{"formula": "InLaLu2", "sg": "P4/mmm, #123", "xc": "DFT-LDA", "volume [Å³ per atom]": 26.3}
{"formula": "Nb2S6Ta", "sg": "Cm, #8", "xc": "DFT-LDA", "volume [Å³ per atom]": 18.1}
{"formula": "Ag3AlSn2Sr6", "sg": "C2, #5", "case": "+1% uniaxial strain parallel to [001]", "xc": "r2SCAN meta-GGA", "lowest optical phonon at the zone centre (negative if imaginary) [cm⁻¹]": 13.17}
{"formula": "Cs2KAt3", "sg": "P-3m1", "xc": "r2SCAN meta-GGA", "static permittivity": 5.3}
{"formula": "RbNa2H3", "sg": "Immm", "case": "+0.75% uniaxial strain along [001]", "xc": "HSE06 hybrid DFT", "lowest optical phonon at the zone centre (negative if imaginary) [cm⁻¹]": 72.98}
{"formula": "SrRu2As2", "sg": "I4/mmm", "xc": "HSE06 hybrid DFT", "remark": "without LO-TO splitting", "top optical phonon [cm⁻¹]": 289}
{"formula": "BaV2P2", "sg": "I4/mmm", "xc": "PET-OMat-S (machine-learned potential)", "bulk modulus [GPa]": 81}
{"formula": "alpha-NO2", "xc": "HSE06+D3(BJ)", "calculated smallest direct gap [eV]": 4.597}
{"formula": "akimotoite (MgSiO3)", "sg": "R-3", "case": "+1.5% uniaxial strain along [0001]", "xc": "rigid-ion Morse (force field)", "energy relative to the unstrained cell [meV/atom]": 2.098, "uniaxial stress, positive in tension [GPa]": 4.822}
{"formula": "CaCl2", "sg": "Fm-3m", "xc": "r2SCAN meta-GGA", "remark": "without LO-TO splitting", "top optical phonon [cm⁻¹]": 200}
{"formula": "ordered AcAl0.5In0.5Te2", "sg": "Pm, #6", "xc": "r2SCAN meta-GGA", "mean electron mass [electron masses]": 0.38}
{"formula": "B2 CoTi", "sg": "Pm-3m, #221", "case": "+6.75% [001]/[110] shear strain", "xc": "r2SCAN+rVV10", "net moment [μB per atom]": 0.44}